DFT results

With HSE06, we obtain for HgZn3SSe3 (Cm) a Zn–neighbour distance averaged over the 4 closest atoms of 2.450 Å. Calculations on Zn3HgSe4 (Amm2) with r²SCAN yield a Zn–neighbour distance averaged over the 4 closest atoms of 2.475 Å.